r2SCAN-D4//ωB97X-D3(BJ) gives the electron-induced dipolar dissociation of gaseous MnCl3 into Cl⁻ and MnCl2⁺ (remark: not checked against measurements) a thermochemical threshold energy at 0 K of 8.89 eV.
RPBE ΔSCF on r2SCAN+rVV10 geometries predicts that an Al atom (bonded to 3 C, and to Si and Co of the surface) of intact adsorbed AlEt3 on bare CoSi2(111), ending in a Si-Co-Si trilayer (coverage 0.91 per nm²) (remark: not checked against measurements; at best metastable, as a reacted form is lower) has a core-level Al 2p3/2 binding-energy shift (relative to Al bonded to 3 C in gaseous AlEt3, after adding the adsorbate-free surface's work function) of -1.24 eV.
PBE0-D3(BJ)//ωB97X-D3(BJ) predicts that the gas-phase dissociative electron attachment e⁻ + SnMeCl → SnCl⁻ + CH3 (remark: not checked against measurements) has a thermochemical threshold energy at 0 K of 0.94 eV.
HSE06 predicts that F replacing N (F_N) in h-boron nitride (remark: the host's gap may be too narrow) has a transition level above valence band (+2/0) of 1.69 eV, a transition level below conduction band (+2/0) of 3.83 eV, a transition level above valence band (0/-1) of 5.00 eV and a transition level below conduction band (0/-1) of 0.51 eV.
transition-state theory on r2SCAN+rVV10 gives the reaction Ga(CH3)3(g) + H* → Ga(CH3)2* + CH4(g) (exchange with a surface group; the two bonds swap partners) at a surface Si atom on Si(001)-(2×1):H (2.36 nm² cell) (remark: not checked against measurements) a log10 of the rate of crossing the barrier in s⁻¹ (from the gas at 1 Torr, per free site, 400 °C) of -3.9, a log10 of the rate of crossing the barrier in s⁻¹ (from the gas at 1 Torr, per free site, 600 °C) of -2.7, a log10 of the rate of crossing the barrier in s⁻¹ (from the gas at 1 Torr, per free site, 800 °C) of -1.9, a log10 of the rate of crossing the barrier in s⁻¹ (from the gas at 1 Torr, per free site, 1000 °C) of -1.4, a log10 of the rate constant of crossing the barrier in s⁻¹ (from the adsorbed state, 400 °C) of 4.3 and a log10 of the rate constant of crossing the barrier in s⁻¹ (from the adsorbed state, 600 °C) of 6.0.
DD-PBE0 on r2SCAN geometries predicts that an extra Tl atom in organosilicate glass (SiCOH) whose bridges are one-quarter CH2 (mean over cells' lowest sites) (remark: not checked against measurements; the glass is a bond-switching model; a charge between them is left out, as it didn't stay on the guest) has a transition level above valence band (+3/+1) of 1.86 eV.
DD-RSH-CAM predicts that Ru replacing Ti (Ru_Ti) in rutile titania (remark: less sure for a partly filled d or f shell; a charge may not be stable) has a transition level above valence band (+3/+2) of 0.85 eV, a transition level below conduction band (+3/+2) of 3.22 eV, a transition level above valence band (+2/+1) of 0.88 eV and a transition level below conduction band (+2/+1) of 3.20 eV.
r2SCAN + Boltzmann transport with a constant relaxation time gives MoBe12 in I4/mmm (r2SCAN structure) (remark: this method missed its lab check on Hall coefficients for a constant mean free path; the mean Hall coefficient's sign depends on the scattering that is assumed) an ordinary weak-field Hall coefficient at 295 K (negative if electron-like) (field along a) of 4.76 ×10⁻¹⁰ m³/C, an ordinary weak-field Hall coefficient at 295 K (negative if electron-like) (field along c) of 12.0 ×10⁻¹⁰ m³/C and an ordinary weak-field Hall coefficient at 295 K (negative if electron-like) (averaged over directions) of 7.18 ×10⁻¹⁰ m³/C.
r2SCAN gives polar o-HfO2 with 6.25% of the cations replaced by In and 1.56% of the O sites left vacant as compensation ((001) film at -2% biaxial strain, one quasi-random Hf30In2O63 cell, single domain, axis 1 the long one and 3 along the polarization as counted from fluorite) (remark: not checked against measurements) a piezoelectric constant e33 of -0.51 C/m², a piezoelectric constant e31 of -0.89 C/m², a piezoelectric constant e32 of -1.23 C/m², a piezoelectric constant e15 of 0.01 C/m² and a piezoelectric constant e24 of 0.73 C/m².
HSE06-D3(BJ)//r2SCAN+rVV10 predicts that the reaction Hf(CO)* + CO(g) → Hf(CO)2* at a top Hf atom (originally bonded to 6 F) on HfF4 (100) (1.52 nm² cell) (remark: not checked against measurements) has a reaction energy of the ligand's uptake of -0.24 eV.
rev-vdW-DF2//r2SCAN+rVV10 gives N2 on hydroxylated m-HfO2 (-111) with 2.3 on-top OH, 2.3 bridging OH and 2.3 co-adsorbed H2O molecules per nm² (coverage 0.76 per nm², intact) (remark: not checked against measurements) an adsorption energy (negative if bound) of -0.22 eV.
RPBE//rev-vdW-DF2 predicts that the reaction cyclo[CH2CH2CHCHCH]* → CpH* + H* on Si-terminated hexagonal MoSi2(10-11) (remark: not checked against measurements) has a reaction energy (each species adsorbed separately) of -0.33 eV.
LAK gives Al2Y in Fd-3m, no. 227 (remark: not checked against measurements) a Fermi surface area summed over both spins of 16.9 Å⁻², a mean Fermi velocity of 5.36 ×10⁵ m/s and a density of states at the Fermi level of 0.502 states/(eV atom).
ωB97M-V/SMD//B3LYP-D4 predicts that the second transition state in the aqueous oxidation of the Ge-Si bond of Ge(GeH3)(SiH3)(OH)-SiH3 (a cluster model of SiGe) by peracetic acid (3 further explicit waters, etchant at 1 mol/L, multistep oxidation; at this point: H transfer) has a Ge-Si Wiberg bond order (bond to the leaving group) of 0.88, an intrinsic atomic orbital charge on the central Ge of 0.28 e and an intrinsic atomic orbital charge on the leaving Si of 0.58 e.
PBE0-D3(BJ)//ωB97X-D3(BJ) gives the product complex of the gas-phase ligand exchange TiCpCl3 + Al(CH3)3 → Ti(CH3)CpCl2 + Al(CH3)2Cl (singlet) (remark: not checked against measurements) an enthalpy at 298 K relative to the separated reactants of -71.0 kJ/mol.
PBEsol gives zirconium at the Σ17 (410)[001] symmetric tilt boundary in face-centered cubic copper (one solute atom per 0.79 nm²) (remark: only its sign in r2SCAN was checked against measurements) a Rice-Wang change in the work of separation per solute atom (negative if embrittling) (solute at its most stable site on either fracture surface) of 1.30 eV.
scalar-relativistic ωB97M-V predicts that an isolated pair of neutral Ti and Bi atoms (lowest electronic state found, relative to the separate atoms) (remark: not checked against measurements; lacks spin-orbit coupling, which matters here) has an interaction energy (1.8 Å apart) of 7.698 eV, an interaction energy (2 Å apart) of 2.430 eV, an interaction energy (2.2 Å apart) of 0.106 eV and an interaction energy (2.4 Å apart) of -0.854 eV.
HSE06 on r2SCAN geometries predicts that a Ga atom (bonded to 4 O; 3.21 Å from the defect) at an O vacancy holding one H (charge -1; as H on metal; the missing O was bonded to 2 In and 1 Ga; nearest metals Zn at 1.5 Å, In at 1.9 Å, Zn at 2.1 Å, Zn at 2.6 Å and Ga at 3.0 Å) in amorphous InGaZnO4 cooled from the melt at 270 K/ps (remark: such values missed their lab check; a learned potential made the glass; metals trap two of the electrons, and in HSE06 such forms are almost never as stable as charge +1; includes a lasting rearrangement of the glass) has a quadrupole coupling C_Q of ⁷¹Ga of 21.4 MHz.
HSE06 on r2SCAN geometries (VASP) gives Bi on Si's site at the double Shockley stacking fault (6,2) on (0001) in SiC in P63mc (4H polytype, Zhdanov numbers counted towards the Si face, charge +1) (remark: not checked against measurements; uncertain by about 0.01 eV from the potential step across the fault) a segregation energy (on the site nearest the fault plane, negative if bound, from the bulk's hexagonal site, from the side of the polar fault on which the guest's energy is lower) of 0.131 eV and a segregation energy (on the lowest site near the fault, negative if bound, from the bulk's hexagonal site, from the side of the polar fault on which the guest's energy is lower) of 0.062 eV.
transition-state theory on rev-vdW-DF2//r2SCAN+rVV10 gives the reaction MoOF4 → MoOF3* + F* on bare W(110) (1.13 nm² cell, gas at 10 Pa) (remark: this method missed its lab check on sticking probabilities; a lower path may exist; other bonds change too; the adsorbed molecule has a nearly broken bond; with estimated vibrations) a log10 of the net rate per site in s⁻¹, ignoring competing reactions (150 °C) of 4.3, a log10 of the net rate per site in s⁻¹, ignoring competing reactions (250 °C) of 4.2, a log10 of the net rate per site in s⁻¹, ignoring competing reactions (350 °C) of 4.2 and a log10 of the net rate per site in s⁻¹, ignoring competing reactions (450 °C) of 4.0.
PBEsol on rescaled r2SCAN geometries gives an excess hydrogen atom in a-Cu50Zr50 (in one cell, at the most stable site, with nearby atoms Zr 2.03, Zr 2.06, Zr 2.08, Zr 2.09 Å away, without zero-point energy) (remark: the same calculation in r2SCAN missed its lab check on diffusion barriers; a learned potential made the glass) a solution energy at the most stable site (per atom, from H2 gas) of -0.94 eV.
ωB97X-D3(BJ) predicts that gaseous Mo(CH3O)(OH)Br2 has a dipole moment of 2.77 D.
HSE06-D3(BJ)//r2SCAN+rVV10 gives the reaction PH2(tBu) → C4H10P* + H* (by P-H scission, with the H going to the surface's O, opening one of the surface's Si-O bonds; PH2(tBu) = (tert-butyl)phosphine) on methylated amorphous SiO2 (a model of SiOCH), with 2.8 Si-CH3 and 1.4 OH per nm² (1.45 nm² cell) (remark: not checked against measurements; one patch of a glass that a learned potential made; the slab may have a lower form) a reaction energy (from the separated reactants to the adsorbed products) of 1.46 eV.
ωB97M-V//ωB97X-D3(BJ) predicts that the prereaction complex in the gas-phase formation of Hf(OSiCl(OSiH3)2)Cl3 from HfCl4 and Si(O)(OSiH3)2 (singlet; second reactant: a molecular model of a silanone, which is an Si=O; surface modeled: silica) (remark: not checked against measurements) has an enthalpy at 298 K relative to the separated reactants of -98.1 kJ/mol.